| Formula | System | Method | Remark | Result |
|---|---|---|---|---|
| a free-standing (111) film of 3 cation layers cut from polar orthorhombic (Pca21) HfO2 | polar axis c, with 4 H2O taken up on each face per 45 Å² cell | r²SCAN+rVV10 | not checked against measurements; some molecules are loosely bound and turn easily; sensitive to the arrangement of H; the k-mesh can miss a band edge | E_vac − E_CBM(bulk) at the positive polar face 0.54 eV; χ (bulk CBM, P⁻ surface) 3.00 eV |
| vacuum-separated ZrO2 (100) slab containing 8 cation planes and constructed from the tetragonal structure (space group P42/nmc) | indexed using lattice constants 3.6 × 3.6 × 5.2 Å, double-sided O adsorption as peroxo species, +1 O per face per lateral cell of 37 Å² | one-shot HSE06 on r²SCAN+rVV10 orbitals and geometries | not checked against measurements; it may have no barrier to the lower form; only metastable; the k-mesh can miss a band edge | electron affinity E_vac − EC (bulk EC, avg. of both faces) 1.88 eV |
| freestanding (-101)-oriented monoclinic Hf0.5Zr0.5O2 (P21/c) thin film with a thickness of 10 cation layers | alternating Hf and Zr planes, bare surfaces | r²SCAN+rVV10 | not checked against measurements; the k-mesh can miss a band edge | electron affinity E_vac − EC (bulk EC, avg. of both faces) 2.62 eV |